Within DFT (r2SCAN), GaN3Zr4 (P63/mmc) is found to have a volume per atom of 14 Å^3/atom.